Calculated properties

crystal, space group, case, method, "distance from the Mo atom to its nearest neighbour, Ge (charge -2) [Å]", displacement of the Mo atom from the lattice site (charge -2) [Å]
triclinic Ge4Se3S, P-1, "Mo dopant on a Ge site (MoGe), ordered alloy, host site 2i (neighbors: 1 × S, 2 × Se, ⟨d⟩ = 2.53 Å)", r²SCAN+rVV10, 2.48, 0.86